Relaxed structures from a DFT study of Au on Mo's site at the ⟨100⟩ edge dislocation in Mo (Im-3m)

They can include metastable forms and reference structures, such as a clean host or a free molecule. Learned potentials proposed many of the starting structures, and made any amorphous part.

The defect in the dipole's cell (AuMo587), relaxed in PBEsol with the first 374 atoms held:
588
Lattice="33.1361 0 0 0.0801 30.9729 2.2131 0 0 8.8525" pbc="T T T"
Mo 2.434 0.115 2.214
Mo 5.752 0.269 2.214
Mo 12.323 0.321 2.215
Mo 9.05 0.395 2.215
Mo 17.471 2.063 2.214
Mo 0.67 2.172 2.214
Mo 3.99 2.324 2.214
Mo 14.122 2.3 2.215
Mo 7.349 2.524 2.214
Mo 10.694 2.629 2.215
Mo 19.206 4.133 2.215
Mo 28.83 4.128 2.214
Mo 15.973 4.303 2.215
Mo 32.056 4.253 2.214
Mo 2.166 4.386 2.214
Mo 5.458 4.538 2.214
Mo 12.685 4.525 2.216
Mo 8.857 4.796 2.215
Mo 24.039 6.228 2.215
Mo 20.884 6.273 2.215
Mo 27.196 6.273 2.215
Mo 17.724 6.394 2.215
Mo 30.359 6.372 2.214
Mo 0.39 6.494 2.215
Mo 3.573 6.622 2.215
Mo 11.289 6.626 2.218
Mo 14.548 6.554 2.215
Mo 6.757 6.777 2.215
Mo 19.416 8.543 2.215
Mo 22.511 8.459 2.215
Mo 25.614 8.457 2.215
Mo 28.721 8.528 2.214
Mo 31.82 8.642 2.214
Mo 16.344 8.687 2.215
Mo 1.76 8.773 2.214
Mo 13.34 8.846 2.216
Mo 4.787 8.926 2.214
Mo 7.712 9.121 2.216
Mo 10.466 9.086 2.216
Mo 21.018 10.728 2.215
Mo 24.078 10.677 2.214
Mo 27.144 10.715 2.214
Mo 30.202 10.817 2.214
Mo 17.98 10.856 2.215
Mo 0.104 10.951 2.214
Mo 14.979 11.032 2.215
Mo 3.113 11.105 2.214
Mo 12.019 11.245 2.215
Mo 6.087 11.284 2.215
Mo 9.059 11.44 2.216
Mo 22.566 12.93 2.214
Mo 25.606 12.921 2.214
Mo 19.54 13.039 2.215
Mo 28.644 13.005 2.214
Mo 31.664 13.139 2.214
Mo 16.539 13.212 2.215
Mo 1.531 13.295 2.214
Mo 13.554 13.409 2.215
Mo 4.524 13.46 2.214
Mo 7.526 13.598 2.215
Mo 10.556 13.59 2.215
Mo 33.128 15.487 2.214
Mo 2.993 15.645 2.214
Mo 15.066 15.583 2.214
Mo 6.005 15.781 2.215
Mo 9.036 15.83 2.215
Mo 12.066 15.757 2.214
Mo 1.456 17.835 2.215
Mo 13.58 17.935 2.214
Mo 4.477 17.969 2.215
Mo 10.555 18.044 2.214
Mo 7.514 18.054 2.215
Mo 2.918 20.157 2.215
Mo 12.102 20.246 2.214
Mo 5.977 20.26 2.215
Mo 9.043 20.297 2.214
Mo 4.4 22.446 2.214
Mo 7.506 22.517 2.214
Mo 10.61 22.515 2.213
Mo 2.761 24.602 2.214
Mo 5.925 24.702 2.214
Mo 9.081 24.747 2.214
Mo 12.236 24.702 2.214
Mo 4.29 26.847 2.214
Mo 7.504 26.938 2.214
Mo 10.705 26.945 2.214
Mo 2.599 28.945 2.214
Mo 5.874 29.08 2.214
Mo 12.366 29.101 2.214
Mo 9.124 29.161 2.214
Mo 0.778 0.038 4.427
Mo 4.091 0.192 4.427
Mo 13.983 0.196 4.428
Mo 7.407 0.346 4.428
Mo 10.68 0.395 4.428
Mo 32.161 2.1 4.427
Mo 2.322 2.247 4.427
Mo 15.801 2.174 4.428
Mo 5.661 2.414 4.427
Mo 12.339 2.514 4.428
Mo 9 2.595 4.428
Mo 20.811 4.069 4.428
Mo 27.222 4.077 4.428
Mo 17.583 4.215 4.428
Mo 30.44 4.188 4.428
Mo 0.538 4.319 4.428
Mo 14.342 4.405 4.428
Mo 3.791 4.456 4.427
Mo 7.144 4.661 4.428
Mo 10.455 4.899 4.429
Mo 22.459 6.238 4.428
Mo 25.615 6.241 4.428
Mo 19.301 6.326 4.428
Mo 28.774 6.317 4.427
Mo 31.938 6.432 4.428
Mo 16.128 6.475 4.428
Mo 1.97 6.557 4.427
Mo 12.932 6.615 4.43
Mo 5.148 6.69 4.428
Mo 8.415 6.878 4.427
Mo 24.06 8.447 4.428
Mo 20.96 8.493 4.428
Mo 27.167 8.486 4.428
Mo 17.872 8.609 4.428
Mo 30.271 8.582 4.427
Mo 0.225 8.705 4.427
Mo 3.281 8.844 4.428
Mo 14.824 8.769 4.429
Mo 11.86 8.926 4.429
Mo 6.259 9.002 4.428
Mo 9.098 9.301 4.43
Mo 22.546 10.692 4.428
Mo 25.611 10.685 4.427
Mo 19.496 10.786 4.428
Mo 28.675 10.76 4.427
Mo 16.474 10.94 4.428
Mo 31.725 10.88 4.427
Mo 1.613 11.026 4.427
Mo 13.495 11.123 4.428
Mo 4.602 11.191 4.428
Mo 7.555 11.398 4.428
Mo 10.557 11.389 4.429
Mo 24.086 12.912 4.427
Mo 21.05 12.973 4.428
Mo 27.127 12.953 4.427
Mo 18.036 13.118 4.428
Mo 30.156 13.068 4.427
Mo 0.031 13.216 4.427
Mo 15.046 13.31 4.428
Mo 3.028 13.378 4.427
Mo 6.022 13.54 4.428
Mo 12.062 13.508 4.428
Mo 9.043 13.622 4.428
Mo 31.628 15.407 4.428
Mo 16.56 15.487 4.427
Mo 1.492 15.567 4.427
Mo 4.498 15.715 4.428
Mo 13.567 15.676 4.427
Mo 7.518 15.821 4.428
Mo 10.553 15.811 4.428
Mo 33.089 17.759 4.428
Mo 2.965 17.906 4.428
Mo 15.084 17.856 4.427
Mo 5.994 18.022 4.428
Mo 12.071 18.002 4.427
Mo 9.035 18.062 4.428
Mo 1.396 20.094 4.428
Mo 4.446 20.214 4.428
Mo 13.624 20.189 4.427
Mo 7.51 20.289 4.427
Mo 10.575 20.283 4.427
Mo 2.85 22.392 4.428
Mo 5.954 22.488 4.427
Mo 9.06 22.527 4.427
Mo 12.161 22.481 4.427
Mo 4.346 24.657 4.427
Mo 7.506 24.734 4.427
Mo 10.661 24.736 4.427
Mo 2.68 26.786 4.427
Mo 5.898 26.898 4.427
Mo 12.31 26.905 4.427
Mo 9.107 26.956 4.427
Mo 0.96 28.874 4.427
Mo 4.24 29.016 4.427
Mo 14.005 29.014 4.428
Mo 7.503 29.132 4.427
Mo 10.745 29.151 4.428
Mo 2.434 0.115 6.641
Mo 5.753 0.269 6.64
Mo 12.323 0.321 6.641
Mo 9.05 0.395 6.641
Mo 17.471 2.063 6.641
Mo 0.67 2.172 6.641
Mo 3.99 2.324 6.64
Mo 14.122 2.3 6.641
Mo 7.349 2.524 6.641
Mo 10.694 2.629 6.641
Mo 19.206 4.133 6.641
Mo 28.83 4.128 6.641
Mo 15.973 4.303 6.641
Mo 32.056 4.253 6.641
Mo 2.166 4.386 6.641
Mo 5.458 4.538 6.64
Mo 12.685 4.525 6.642
Mo 8.857 4.797 6.641
Mo 24.039 6.228 6.641
Mo 20.884 6.273 6.641
Mo 27.196 6.273 6.641
Mo 17.724 6.394 6.641
Mo 30.359 6.372 6.64
Mo 0.39 6.494 6.641
Mo 3.573 6.622 6.641
Mo 11.289 6.626 6.643
Mo 14.548 6.554 6.642
Mo 6.757 6.777 6.641
Mo 19.416 8.543 6.641
Mo 22.511 8.459 6.641
Mo 25.614 8.457 6.641
Mo 28.721 8.528 6.641
Mo 31.82 8.642 6.64
Mo 16.344 8.687 6.642
Mo 1.76 8.773 6.64
Mo 13.34 8.846 6.643
Mo 4.787 8.926 6.641
Mo 7.712 9.121 6.642
Mo 10.466 9.086 6.643
Mo 21.018 10.728 6.641
Mo 24.078 10.677 6.641
Mo 27.144 10.715 6.64
Mo 30.202 10.817 6.64
Mo 17.98 10.856 6.641
Mo 0.104 10.951 6.64
Mo 14.979 11.032 6.641
Mo 3.113 11.105 6.64
Mo 12.019 11.245 6.641
Mo 6.087 11.284 6.641
Mo 9.059 11.44 6.642
Mo 22.566 12.93 6.641
Mo 25.606 12.921 6.64
Mo 19.54 13.039 6.641
Mo 28.644 13.005 6.64
Mo 31.664 13.139 6.64
Mo 16.539 13.212 6.641
Mo 1.531 13.295 6.64
Mo 13.554 13.409 6.641
Mo 4.524 13.46 6.64
Mo 7.526 13.598 6.641
Mo 10.556 13.59 6.641
Mo 33.128 15.487 6.64
Mo 2.993 15.645 6.641
Mo 15.066 15.583 6.64
Mo 6.005 15.781 6.641
Mo 9.036 15.83 6.641
Mo 12.066 15.757 6.641
Mo 1.456 17.835 6.641
Mo 13.58 17.935 6.64
Mo 4.477 17.969 6.641
Mo 10.555 18.044 6.64
Mo 7.514 18.054 6.641
Mo 2.918 20.157 6.641
Mo 12.102 20.246 6.64
Mo 5.977 20.26 6.641
Mo 9.043 20.297 6.64
Mo 4.4 22.446 6.641
Mo 7.506 22.517 6.64
Mo 10.61 22.515 6.64
Mo 2.761 24.602 6.641
Mo 5.925 24.702 6.64
Mo 9.081 24.747 6.64
Mo 12.236 24.702 6.64
Mo 4.29 26.847 6.64
Mo 7.504 26.938 6.64
Mo 10.705 26.945 6.64
Mo 2.599 28.945 6.64
Mo 5.874 29.08 6.64
Mo 12.366 29.101 6.641
Mo 9.124 29.161 6.64
Mo 0.778 0.038 8.854
Mo 4.091 0.192 8.854
Mo 13.983 0.196 8.854
Mo 7.407 0.346 8.854
Mo 10.68 0.395 8.855
Mo 32.161 2.1 8.854
Mo 2.322 2.247 8.854
Mo 15.801 2.174 8.855
Mo 5.661 2.414 8.854
Mo 12.339 2.514 8.855
Mo 9 2.595 8.855
Mo 20.811 4.069 8.854
Mo 27.222 4.077 8.854
Mo 17.583 4.215 8.854
Mo 30.44 4.188 8.854
Mo 0.538 4.319 8.854
Mo 14.341 4.405 8.855
Mo 3.791 4.456 8.854
Mo 7.144 4.661 8.855
Mo 10.456 4.897 8.856
Mo 22.459 6.238 8.855
Mo 25.615 6.241 8.855
Mo 19.301 6.326 8.855
Mo 28.774 6.317 8.854
Mo 31.938 6.432 8.855
Mo 16.128 6.475 8.855
Mo 1.97 6.557 8.854
Mo 12.932 6.615 8.857
Mo 5.148 6.69 8.855
Mo 8.415 6.878 8.854
Mo 24.06 8.447 8.855
Mo 20.96 8.493 8.855
Mo 27.167 8.486 8.854
Mo 17.872 8.609 8.855
Mo 30.271 8.582 8.854
Mo 0.225 8.705 8.854
Mo 3.281 8.844 8.854
Mo 14.824 8.769 8.856
Mo 11.86 8.926 8.856
Mo 6.259 9.002 8.855
Mo 9.098 9.301 8.856
Mo 22.546 10.692 8.854
Mo 25.611 10.685 8.854
Mo 19.496 10.786 8.855
Mo 28.675 10.76 8.854
Mo 16.474 10.94 8.855
Mo 31.725 10.88 8.854
Mo 1.613 11.026 8.854
Mo 13.495 11.123 8.855
Mo 4.602 11.192 8.854
Mo 7.555 11.398 8.854
Mo 10.557 11.389 8.855
Mo 24.086 12.912 8.854
Mo 21.05 12.973 8.854
Mo 27.127 12.953 8.854
Mo 18.036 13.118 8.855
Mo 30.156 13.068 8.854
Mo 0.031 13.216 8.854
Mo 15.046 13.31 8.855
Mo 3.028 13.378 8.854
Mo 6.022 13.54 8.855
Mo 12.062 13.508 8.855
Mo 9.043 13.622 8.855
Mo 31.628 15.407 8.854
Mo 16.56 15.487 8.854
Mo 1.492 15.567 8.854
Mo 4.498 15.715 8.855
Mo 13.567 15.676 8.854
Mo 7.518 15.821 8.855
Mo 10.553 15.811 8.854
Mo 33.089 17.759 8.855
Mo 2.965 17.906 8.854
Mo 15.084 17.856 8.854
Mo 5.994 18.022 8.855
Mo 12.071 18.002 8.854
Mo 9.035 18.062 8.854
Mo 1.396 20.094 8.855
Mo 4.446 20.214 8.854
Mo 13.624 20.189 8.854
Mo 7.51 20.289 8.854
Mo 10.575 20.283 8.854
Mo 2.85 22.392 8.854
Mo 5.954 22.488 8.854
Mo 9.06 22.527 8.854
Mo 12.161 22.481 8.854
Mo 4.346 24.657 8.854
Mo 7.506 24.734 8.854
Mo 10.661 24.736 8.853
Mo 2.68 26.786 8.854
Mo 5.898 26.898 8.854
Mo 12.31 26.905 8.854
Mo 9.107 26.956 8.854
Mo 0.96 28.874 8.854
Mo 4.24 29.016 8.854
Mo 14.005 29.014 8.854
Mo 7.503 29.132 8.854
Mo 10.745 29.151 8.854
Mo 15.674 0.062 2.215
Mo 24.003 1.819 2.215
Mo 20.756 1.89 2.214
Mo 27.247 1.888 2.215
Mo 30.519 2.026 2.214
Mo 22.419 4.033 2.215
Mo 25.62 4.036 2.215
Mo 24.085 15.145 2.213
Mo 21.057 15.217 2.215
Mo 27.116 15.193 2.213
Mo 30.128 15.329 2.215
Mo 18.055 15.389 2.214
Mo 22.568 17.386 2.21
Mo 25.596 17.375 2.213
Mo 28.6 17.511 2.213
Mo 19.567 17.56 2.213
Mo 31.591 17.678 2.215
Mo 16.581 17.762 2.214
Mo 24.072 19.539 2.209
Mo 21.106 19.714 2.211
Mo 27.044 19.682 2.219
Mo 18.142 19.935 2.214
Mo 30.013 19.865 2.215
Mo 33.018 20.024 2.216
Mo 15.14 20.118 2.214
Mo 25.444 21.831 2.227
Mo 22.672 21.854 2.198
Mo 19.787 22.11 2.214
Mo 28.347 22.05 2.217
Mo 31.363 22.201 2.215
Mo 1.302 22.333 2.215
Mo 16.778 22.286 2.213
Mo 13.706 22.432 2.214
Mo 26.335 24.208 2.187
Mo 21.804 24.27 2.217
Mo 29.552 24.348 2.214
Mo 18.575 24.413 2.215
Mo 32.729 24.481 2.216
Mo 15.4 24.58 2.214
Mo 24.075 26.156 2.176
Mo 20.466 26.436 2.225
Mo 27.659 26.414 2.215
Mo 30.948 26.587 2.215
Mo 1.061 26.722 2.214
Mo 17.166 26.669 2.216
Mo 13.921 26.841 2.214
Mo 22.408 28.4 2.227
Mo 25.729 28.409 2.202
Mo 29.114 28.639 2.215
Mo 19.012 28.682 2.215
Mo 32.443 28.801 2.214
Mo 15.657 28.909 2.215
Mo 24.072 30.584 2.216
Mo 20.79 30.689 2.221
Mo 27.355 30.688 2.215
Mo 17.439 30.914 2.215
Mo 30.677 30.855 2.215
Mo 22.381 1.835 4.428
Mo 25.621 1.836 4.428
Mo 19.114 1.97 4.425
Mo 28.878 1.954 4.427
Mo 24.017 4.021 4.428
Mo 22.569 15.164 4.427
Mo 25.603 15.153 4.427
Mo 19.554 15.296 4.428
Mo 28.624 15.257 4.427
Mo 24.081 17.352 4.427
Mo 27.102 17.43 4.427
Mo 21.061 17.462 4.426
Mo 30.096 17.593 4.428
Mo 18.075 17.66 4.427
Mo 22.574 19.578 4.426
Mo 25.569 19.574 4.427
Mo 19.628 19.837 4.427
Mo 28.526 19.776 4.427
Mo 31.511 19.948 4.428
Mo 16.647 20.033 4.427
Mo 24.025 21.688 4.426
Mo 21.268 22.008 4.425
Mo 26.859 21.965 4.427
Mo 29.836 22.13 4.428
Mo 18.299 22.196 4.426
Mo 32.894 22.27 4.428
Mo 15.249 22.365 4.427
Mo 24.676 24.121 4.428
Mo 20.19 24.324 4.426
Mo 27.927 24.278 4.427
Mo 31.134 24.419 4.427
Mo 1.177 24.543 4.427
Mo 16.999 24.498 4.427
Mo 13.822 24.649 4.427
Mo 22.519 26.17 4.428
Mo 25.932 26.309 4.428
Mo 29.307 26.508 4.428
Mo 18.817 26.564 4.427
Mo 32.578 26.655 4.428
Mo 15.543 26.758 4.427
Mo 24.091 28.361 4.427
Mo 20.757 28.504 4.427
Mo 27.433 28.54 4.428
Mo 30.787 28.722 4.428
Mo 17.328 28.798 4.427
Mo 22.439 30.609 4.427
Mo 25.71 30.611 4.427
Mo 19.129 30.793 4.427
Mo 29.018 30.771 4.428
Mo 32.338 30.934 4.427
Mo 15.673 0.062 6.641
Mo 24.003 1.819 6.641
Mo 20.755 1.89 6.641
Mo 27.246 1.889 6.641
Mo 30.516 2.024 6.641
Mo 22.419 4.035 6.641
Mo 25.62 4.036 6.641
Mo 24.085 15.145 6.641
Mo 21.057 15.217 6.64
Mo 27.116 15.193 6.64
Mo 30.128 15.329 6.64
Mo 18.055 15.389 6.641
Mo 22.568 17.386 6.643
Mo 25.596 17.375 6.641
Mo 28.599 17.511 6.643
Mo 19.567 17.56 6.64
Mo 31.591 17.678 6.641
Mo 16.581 17.762 6.64
Mo 24.072 19.538 6.644
Mo 21.105 19.714 6.642
Mo 27.044 19.681 6.635
Mo 18.142 19.935 6.639
Mo 30.013 19.865 6.641
Mo 33.018 20.024 6.641
Mo 15.14 20.118 6.64
Mo 25.444 21.831 6.625
Mo 28.347 22.05 6.638
Mo 19.788 22.111 6.637
Mo 31.363 22.202 6.64
Mo 1.302 22.333 6.64
Mo 16.778 22.286 6.64
Mo 13.706 22.432 6.64
Mo 21.807 24.272 6.632
Mo 29.551 24.347 6.641
Mo 18.575 24.413 6.638
Mo 32.729 24.481 6.639
Mo 15.4 24.58 6.639
Mo 20.465 26.435 6.628
Mo 27.659 26.413 6.641
Mo 30.948 26.586 6.64
Mo 1.061 26.722 6.64
Mo 17.165 26.669 6.638
Mo 13.921 26.841 6.641
Mo 22.409 28.4 6.627
Mo 29.114 28.639 6.641
Mo 19.012 28.682 6.638
Mo 32.443 28.801 6.641
Mo 15.657 28.909 6.64
Mo 24.072 30.584 6.639
Mo 20.79 30.69 6.633
Mo 27.355 30.688 6.641
Mo 17.44 30.914 6.639
Mo 30.677 30.855 6.64
Mo 22.672 21.852 6.654
Mo 26.336 24.207 6.668
Mo 24.081 26.156 6.68
Mo 25.729 28.41 6.653
Mo 22.381 1.835 8.852
Mo 25.621 1.836 8.853
Mo 19.114 1.97 8.856
Mo 28.878 1.954 8.855
Mo 24.017 4.021 8.854
Mo 22.568 15.164 8.853
Mo 25.604 15.153 8.853
Mo 19.555 15.298 8.854
Mo 28.623 15.258 8.853
Mo 24.08 17.355 8.853
Mo 27.102 17.435 8.853
Mo 21.062 17.465 8.853
Mo 30.095 17.595 8.854
Mo 18.074 17.661 8.853
Mo 22.586 19.608 8.853
Mo 25.566 19.584 8.853
Mo 19.631 19.841 8.853
Mo 28.522 19.785 8.854
Mo 31.511 19.948 8.854
Mo 16.648 20.032 8.853
Mo 24.087 21.736 8.852
Mo 21.271 22.016 8.852
Mo 26.884 21.967 8.853
Mo 29.853 22.12 8.854
Mo 18.296 22.194 8.852
Mo 32.9 22.27 8.854
Mo 15.247 22.365 8.853
Mo 20.163 24.315 8.852
Mo 28 24.268 8.854
Au 24.065 24.371 8.854
Mo 31.148 24.415 8.854
Mo 1.18 24.543 8.853
Mo 17 24.5 8.853
Mo 13.822 24.649 8.853
Mo 22.138 26.308 8.851
Mo 26.036 26.275 8.853
Mo 29.326 26.514 8.854
Mo 18.815 26.568 8.853
Mo 32.579 26.655 8.854
Mo 15.546 26.76 8.853
Mo 24.063 28.37 8.854
Mo 27.444 28.543 8.854
Mo 20.698 28.559 8.852
Mo 30.789 28.727 8.854
Mo 17.327 28.8 8.854
Mo 22.438 30.606 8.854
Mo 25.708 30.61 8.854
Mo 19.12 30.803 8.853
Mo 29.017 30.775 8.854
Mo 32.338 30.934 8.854
